Computed values

r²SCAN predicts that the (230) facet of YMg4Cu (No. 65) has a workfunction of 3.68 eV.
r²SCAN predicts that the (112) facet of ScMn2 (No. 63) has a workfunction of 3.59 eV.
GGA-PBEsol gives the (015) facet of CuSi (No. 71) a workfunction of 4.57 eV.
RPBE predicts that the (123) surface of Pd6Au5Bi (Immm) has a workfunction of 4.81 eV.
r²SCAN predicts that the (02-1) facet of Fe4Ni3 (No. 2) has a workfunction of 4.91 eV.
r²SCAN predicts that the (112) facet of CoIr4 (No. 87) has a workfunction of 5.09 eV.
r²SCAN predicts that the (100) facet of Ta3Nb2Ru (No. 74) has a workfunction of 4.54 eV.
r²SCAN predicts that the (210) facet of Ta3Pd (No. 223) has a workfunction of 4.23 eV.
r2SCAN+rVV10 predicts that the (110) surface of Ag2CuGeSe4 (I-42m) has a workfunction of 5.92 eV.
r²SCAN gives the (11-22) surface of ThRu3B2 (P6/mmm) a workfunction of 3.73 eV.
r2SCAN+rVV10 predicts that the (10-12) facet of Fe3Al2Ge (No. 194) has a workfunction of 4.22 eV.
r²SCAN predicts that the (310) facet of Sc3Ni2 (No. 127) (spin-paired calculation) has a workfunction of 3.37 eV.
r²SCAN gives the (11-22) facet of 4H-BaRuO3 a workfunction of 3.80 eV.
r²SCAN gives the (111) facet of ScNb2Si2 (No. 127) a workfunction of 4.15 eV.
r²SCAN gives the (001) facet of Mn3Co (No. 63) a workfunction of 4.59 eV.
r²SCAN predicts that the (001) facet of HfZr4N5 (No. 87) has a workfunction of 2.15 eV.
r²SCAN gives the (111) facet of L12 YAl3 a workfunction of 4.11 eV.
r²SCAN gives the (101) facet of Sr3Pt2Cu (No. 62) a workfunction of 2.57 eV.
r²SCAN predicts that the (11-20) surface of MgZr3Ni8 (R3m) (no spin) has a workfunction of 4.09 eV.
r²SCAN gives the (111) facet of B2 DyAl a workfunction of 3.68 eV.
GGA-PBEsol gives the (210) facet of ScC (No. 62) a workfunction of 3.48 eV.
r2SCAN+rVV10 gives the (131) surface of ScTi5N6 (C2/m) a workfunction of 2.61 eV.
r2SCAN+rVV10 predicts that the (201) facet of ThSc3Sb4 (No. 65) has a workfunction of 3.86 eV.
RPBE predicts that the (221) surface of Pd4Ge (P-1) has a workfunction of 4.75 eV.
r²SCAN gives the (011) surface of LuNiRu (Imma) (no spin) a workfunction of 2.96 eV.
r²SCAN gives the (001) facet of CaLa4N4 (No. 87) a workfunction of 2.44 eV.
GGA-PBEsol predicts that the (010) facet of MgZr8 (No. 63) has a workfunction of 3.72 eV.
RPBE predicts that the (116) surface of VNi5Cu2 (I4/mmm) (no spin) has a workfunction of 4.60 eV.
GGA-PBEsol predicts that the (0001) facet of Li2Cu3Ga (No. 166) has a workfunction of 3.75 eV.
r²SCAN predicts that the (102) facet of LiNi2P2 (No. 139) (spin-paired calculation) has a workfunction of 4.25 eV.
r2SCAN+rVV10 predicts that the (101) surface of Ta5W (C2/m) has a workfunction of 4.96 eV.
r²SCAN gives the (221) facet of Zr8O2N3 (No. 12) a workfunction of 3.00 eV.